Task: estimate the r²SCAN+U result for Li2CrV(PO4)2(OH)2 (P-1).
Answer: net moment 0.28 μB/atom

Q: What does r2SCAN meta-GGA give for Cr4Rh7Pt (P-1)?
A: The net moment is 0.00 μB/atom.

Q: What does r2SCAN meta-GGA give for YNiRu2B (P4/mmm)?
A: The net moment is 0.10 μB/atom.

Q: What does r2SCAN meta-GGA give for YZr2Ag (P4mm)?
A: The net moment is 0.15 μB/atom.

Task: estimate the r2SCAN meta-GGA result for EuTiSbO6 (P312).
Answer: net moment 0.67 μB/atom

Q: What does r2SCAN meta-GGA give for ScCo2IrB (P4/mmm)?
A: The net moment is 0.00 μB/atom.

Q: What does r²SCAN+rVV10 give for C17H12MnNO4 (P-1)?
A: The net moment is 0.00 μB/atom.

Task: estimate the r²SCAN+U+rVV10 result for MnFe2I8 (C2/m).
Answer: net moment 0.00 μB/atom

Q: What does r2SCAN meta-GGA give for Ac2UPuN4 (P2/m)?
A: The net moment is 0.00 μB/atom.

Q: What does r2SCAN meta-GGA give for V3CoNi12 (P4/mmm)?
A: The net moment is 0.10 μB/atom.

Q: What does r²SCAN+rVV10 give for Ca6PtBi2 (P-62m)?
A: The net moment is 0.08 μB/atom.

Q: What does r2SCAN meta-GGA give for Mo2Cr3B2 (C2/m)?
A: The net moment is 0.00 μB/atom.

Q: What does r2SCAN meta-GGA give for YZrCo8B2 (Cmmm)?
A: The net moment is 0.00 μB/atom.

Task: estimate the r2SCAN meta-GGA result for AgCd3(CO3)4 (C2).
Answer: net moment 0.05 μB/atom

Task: estimate the r2SCAN meta-GGA result for BaCu(CO3)F2 (Pbcm).
Answer: net moment 0.12 μB/atom

Q: What does r2SCAN meta-GGA give for TlCoNpS3 (Cmcm)?
A: The net moment is 0.00 μB/atom.

Task: estimate the r2SCAN meta-GGA result for ScTi5Rh6 (Cmmm).
Answer: net moment 0.00 μB/atom

Q: What does r2SCAN meta-GGA give for Ti2MnCoRh2Ga2 (P-4m2)?
A: The net moment is 0.21 μB/atom.

Q: What does r²SCAN+U give for CoMnTeO6 (P42nm)?
A: The net moment is 0.67 μB/atom.

Task: estimate the r2SCAN meta-GGA result for lithium gadolinium double tungstate (P-1).
Answer: net moment 0.58 μB/atom

Task: estimate the r²SCAN+U result for YCu3V4O12 (C2/m).
Answer: net moment 0.10 μB/atom

Task: estimate the r²SCAN+rVV10 result for Am2OI3 (C2/m).
Answer: net moment 2.17 μB/atom

Q: What does r2SCAN meta-GGA give for LaVSn (P4/nmm)?
A: The net moment is 0.00 μB/atom.

Q: What does r2SCAN meta-GGA give for CuMg2(AsO4)2 (P-1)?
A: The net moment is 0.00 μB/atom.